Crystal	Case	Functional	Remark	Interaction potential at an internuclear distance of 0.35 Å [eV]	Interaction potential at an internuclear distance of 0.4 Å [eV]	Interaction potential at an internuclear distance of 0.45 Å [eV]	Interaction potential at an internuclear distance of 0.5 Å [eV]	Interaction potential at an internuclear distance of 0.6 Å [eV]	Interaction potential at an internuclear distance of 0.7 Å [eV]
Li + Mo system (two neutral atoms in free space)	zero of energy at infinitely separated atoms, lowest electronic state obtained	scalar-relativistic MP2	not checked against measurements	791.0	563.6	408.2	301.2	173.0	105.6